Calculated properties

Q: What does DD-PBE0 on HSE06 geometries give for B on Si's site next to a vacancy of Si in diamond cubic Si in Fd-3m (charge 0, spin 1/2, about Cs symmetry, nucleus: Si with 4 Si at 2.36 Å, 5.89 Å from the atom with the most spin) (remark: the isotropic part lacks core polarization)?
A: The Si-29 contact hyperfine constant is -12.2 MHz and the ²⁹Si dipolar hyperfine coupling T (A∥ = a_iso + 2T) is -1.51 MHz.

Task: estimate the DD-PBE0 on HSE06 geometries result for Zn on Si's site in 4H-SiC in P63mc (4H polytype, charge +1, spin 3/2, on the hexagonal site of Si, about C3v symmetry, nucleus: Si with 4 C at 1.87 to 1.89 Å, 1.87 Å from the atom with the most spin, mean of 3 alike) (remark: the isotropic part lacks core polarization).
Answer: Si-29 contact hyperfine constant 6.61 MHz and ²⁹Si dipolar hyperfine coupling T (A∥ = a_iso + 2T) -0.54 MHz